At the HSE06 level, a (010)-oriented ordered Mg0.5Cd0.5S surface (space group Pmmn) (10.6-Å-thick slab) shows a CBM depth below vacuum of 3.48 eV.
At the optB88-vdW level, the (001) surface of Ag8Al (space group I4/mmm) (6.1 Å film) shows a work function φ of 4.37 eV.